Computed values

| Compound | Space group | Functional | Result |
|---|---|---|---|
| Cs2AgNbS4 | Fddd | r2SCAN+rVV10 | energy offset between the first and second valence bands 0.17 eV |
| Li₂Mg₂RhPdZn₂ | P-4m2 | r²SCAN | number of 4d electrons per rhodium atom in filled states 9.0; occupied Rh 4d band center relative to the Fermi level -2.21 eV; number of 4d electrons per palladium atom in filled states 9.7; occupied Pd 4d band center relative to the Fermi level -3.34 eV; number of 3d electrons per zinc atom in filled states 10; occupied Zn 3d band center relative to the Fermi level -7.23 eV |
| KTlFeBr₅ | C2/c | r2SCAN+U+rVV10 | a-axis hole effective mass 2.4 m₀; hole effective mass along b 7.8 m₀; hole effective mass perpendicular to the ab plane 8.3 m₀ |
| Y₄InGe₃ | Pmm2 | r²SCAN | average interband ε₂ between 800 and 2500 nm 19 |
| MgMnB₄ | Pbam | r²SCAN | largest magnetic moment from the spin density integrated over an atomic sphere 1.71 μ_B; ΔE (lowest non-altermagnetic order minus lowest altermagnetic order) -20 meV per magnetic atom |
| Cs₂NaTlBi₂ | Ibam | HSE | calculated minimum vertical gap between the valence and conduction bands 0.54 eV; calculated E_gap with SO coupling 0.00 eV |
| KCoVCl₆ | C2 | r2SCAN+U+rVV10 | enthalpy of formation -1.52 eV atom⁻¹ |
| NbRhPtCu | I-4m2 | r²SCAN | mean Bader basin volume V_Bader of Nb 12.1 Å^3; mean Bader basin volume V_Bader of Rh 15.9 Å^3; mean Bader basin volume V_Bader of Pt 18.4 Å^3; mean Bader basin volume V_Bader of Cu 11.4 Å^3 |
| rock salt InP | - | r²SCAN | number of 5s electrons per indium atom in filled states 1.1; occupied In 5s band center relative to the Fermi level -5.36 eV; number of 5p electrons per indium atom in filled states 1.6; number of 3p electrons per phosphorus atom in filled states 3.8; occupied P 3p band center relative to the Fermi level -2.63 eV |
| C₁₃H₁₃AgN₂O₂S | P-1 | r2SCAN+rVV10 shifted to the HSE06 gap | refractive index in the long-wavelength limit 1.80; ε_inf 3.23; refractive index n (λ = 589 nm) 1.84; double refraction at long wavelengths 0.262; birefringence at 589 nm 0.294; Abbe no. 24 |
| NaTlCa2Cl8 | P2/m | r2SCAN+rVV10 | mean Bader effective charge Q_B of Na 0.89 e; mean Bader effective charge Q_B of Tl 1.44 e; mean Bader effective charge Q_B of Ca 1.60 e; mean Bader effective charge Q_B of Cl -0.69 e |
| MgPd₇Si₂ | I4/mmm | r²SCAN | 450 nm reflectance 54 %; 550 nm reflectance 60 %; 633 nm reflectance 62 %; 650 nm reflectance 62 % |